{"compound": "a-Si3N4 with 4.3 NH2/nm² and 4.3 NH/nm²", "system": "etch step (*N)3Si(OH) + H2O(g) → (*N)2Si(OH)2 + *NH (H2O breaking the Si-N back bond, with a neighbouring group of the surface as the proton's relay), at the Si that starts bonded to O at 1.65, N at 1.73, N at 1.78 and N at 1.79 Å, whose 1.73 Å bond breaks, 1.16 nm² cell", "method": "HSE06-D3(BJ)//r2SCAN+rVV10", "remark": "one patch of a glass that a learned potential made; one site of one small amorphous model; the surface is metastable, as it has a lower form", "calculated thin-slab energy gap before the reaction step, taking surface states into account [eV]": 4.40, "slab HOMO energy vs. vacuum before the reaction step [eV]": -5.23, "vacuum-referenced lowest unoccupied eigenvalue of the slab prior to the step [eV]": -0.84}
{"compound": "Ge(111), with one H on each top Ge atom", "system": "etch step F2(g) → F (on a further Ge) + F (on a further Ge), with the surface's Ge-H parted, and Ge-H and H-F formed (the first reaction of F2 near the Ge-Ge back bond of (*Ge)GeF3; once the site has reacted with 2 HF), 1.25 nm² cell", "method": "HSE06-D3(BJ)//r2SCAN+rVV10", "remark": "its k-points omit Γ, so the gap may be too wide", "calculated thin-slab energy gap before the reaction step, taking surface states into account [eV]": 1.85, "slab HOMO energy vs. vacuum before the reaction step [eV]": -5.63, "vacuum-referenced lowest unoccupied eigenvalue of the slab prior to the step [eV]": -3.78, "calculated bandgap of the thin slab with surface states in the adsorbed-product configuration [eV]": 1.36}
{"compound": "a-SiO2 surface with an areal OH density of 4.1 × 10¹⁴ cm⁻²", "system": "reaction O-H* + O-Y(MeCp)2* → (O)2Y(MeCp)* + MeCpH (later ligand exchange; following O-H* + Y(MeCp)3 → O-Y(MeCp)2* + MeCpH; the grafted Y is bonded to one O and one OH of the surface), 1.45 nm² cell", "method": "HSE06-D3(BJ)//r2SCAN+rVV10", "remark": "one patch of a glass that a learned potential made", "calculated E_LUMO − E_HOMO of the thin slab before the step (surface states counted) [eV]": 4.50, "slab HOMO energy vs. vacuum before reaction [eV]": -6.16, "lowest unoccupied eigenvalue of the slab prior to the step (E_vac = 0) [eV]": -1.66, "calculated E_LUMO − E_HOMO of the thin slab in the TS configuration (surface states counted) [eV]": 4.42, "calculated E_gap (thin slab, incl. surface states, after reaction, any gas product removed) [eV]": 4.39, "highest occupied level of the slab relative to the vacuum level after the reaction and removal of any gaseous product [eV]": -6.66}